Computed values

[PBEsol] MoWSi4 (P4/nmm, No. 129): E_form = -0.53 eV atom⁻¹
[rSCAN] BiFeO3 (R3m, No. 160) (remark: doubtful: it includes the strain energy of another functional's geometry): E_form = -1.44 eV atom⁻¹
[LDA] Cd5Se4Te (I4/mmm) (remark: doubtful: it includes the strain energy of another functional's geometry): E_form = -0.40 eV atom⁻¹
[rVV10] Mn3FePt4 (P4/mmm, No. 123) (remark: not the ground state): E_form = -0.22 eV atom⁻¹
[r2SCAN] Pb3GeSe4 (R-3m): E_form = -0.52 eV atom⁻¹
[PBEsol] La2NiFeSi4 (Amm2, No. 38): E_form = -0.76 eV atom⁻¹
[RPA@r²SCAN] BiO2 (P42/mnm), started as Imma: E_form = -0.97 eV atom⁻¹
[AM05] CoRhPt4 (Cmmm, No. 65) (remark: doubtful: it includes the strain energy of another functional's geometry): E_form = -0.04 eV atom⁻¹
[AM05] Cr6GaP (Pm-3, No. 200) (remark: doubtful: it includes the strain energy of another functional's geometry): E_form = -0.27 eV atom⁻¹
[MACE-MPA-0 (machine-learned potential)] LiIr2AuO6 (R3): E_form = -0.75 eV atom⁻¹
[HSE06] Y3ScBi4O12 (Pm, No. 6): E_form = -2.26 eV atom⁻¹
[HSE06] Au2AlGaSe4 (I-4): E_form = -0.52 eV atom⁻¹